According to r2SCAN meta-GGA, Te on Sb's site at the Ga core of the 30° Shockley partial in gallium antimonide (GaSb) (space group F4̄3m) (Burgers vector 1/6⟨112⟩, line along ⟨110⟩, glide plane (111), core structure: glide set, with its core atoms paired along the line, one defect per 17.3 Å of line) has a nearest-neighbor distance of Te at the dislocation core, charge state +1 of 2.70 angstrom, a Löwdin charge on Te at the dislocation core in charge state +1 of 0.25 e, a core-centre distance of the minimum-energy site, charge +1 of 2.5 angstrom and a Voronoi excess volume, before segregation, of its most favourable core site at charge +1 of 1.1 %.